Calculated properties

According to r2SCAN, the 90° Shockley partial in AlP (F-43m) (Burgers vector 1/6⟨112⟩, line along ⟨110⟩, glide plane (111), core structure: glide set, with the double-period reconstruction, dipole array with cores 19 Å apart) (remark: not checked against measurements) has a smallest Al-P bond distance at the P core of the dislocation of 2.30 Å, a max. Al-P bond length, P core of 2.49 Å and a d_P-P (P core) of 2.26 Å.